First-principles data

When the 17 O atoms (those within 4 Å of the defect) at an O vacancy holding two H (charge 0; as two H on metals; the missing O was bonded to 1 In and 3 Zn; nearest metals Zn at 1.8 Å, In at 1.8 Å, Zn at 2.2 Å, Zn at 2.7 Å and In at 3.2 Å) in amorphous In-Zn oxide (In:Zn = 1:2) is calculated with DFT-r2SCAN (remark: not checked against measurements; a learned potential made the glass), the mean O 1s binding energy shift in the initial-state approximation, relative to the same atoms without the defect is -0.09 eV.
We ran DFT-r2SCAN on the 12 O atoms (those within 4 Å of the defect) at an O vacancy (charge 0; the missing O was bonded to 4 In; nearest metals In at 2.0 Å, In at 2.1 Å, In at 2.3 Å, In at 2.8 Å and In at 3.4 Å) in non-crystalline In$_2$O$_3$ (remark: not checked against measurements; a learned potential made the glass; the structure isn't a minimum in HSE06; it may ionize in a larger cell) and found that its mean O 1s binding energy shift in the initial-state approximation, relative to the same atoms without the defect is 0.20 eV.